Calculations on Pt substituting for Ni (site 3 of 5) in Ni12AlSi3 [P4/mmm] (4.17% Pt) with r2SCAN yield an electronic DOS in a window of about ±0.4 eV centered on the Fermi energy of 0.718 states/eV per atom.

Calculations on Zr substituting for Sc in Sc2AgSi2 [P4/mbm] (1 in 12) with PBEsol yield a unit-cell parameter a of 6.593 Å, a lattice constant c of 3.975 Å, a mean dopant-site bond length (CN = 15) of 3.088 Å and a relative variation of the volume per atom of -0.085 %.

Calculations on the Bi1 Ca2 O1 Sb1 Sr2 (100) surface [I4mm, #107] (9.5 Å thin film) with r2SCAN yield a surface energy σ of 0.9 J m⁻².

With RS-DDH, we obtain for the neutral point defect Al$_\text{S}$ (2-fold site) in Al2 S3 [I4$_1$md, #109] (40-atom supercell) a calculated largest energy gap near the Fermi level of 2.539 eV, a calculated energy gap between occupied and unoccupied states of 2.539 eV, a net μ$_{spin}$ per cell of 1 Bohr magnetons and a largest atomic spin magnetic moment of 0.188 Bohr magnetons. As measured, undoped Al2 S3 (wurtzite) has a band gap of 4.1 eV (298 K).